| Formula | System | Theory | Remark | Dopant scattering potential for electrons (rms matrix element times cell volume, between states 0.56 Å⁻¹ apart and 0.78 eV from the band edge) [eV Å³] |
|---|---|---|---|---|
| orthorhombic MgZnO₂ (Pmc2₁) doped with Al at 3.12% of the Zn sites, i.e. 6.6×10²⁰ Al per cm³ | ordered alloy phase, periodic dopants in the neutral charge state, undoped r2SCAN lattice vectors, spin-orbit effects omitted | r2SCAN | not checked against measurements | 39 |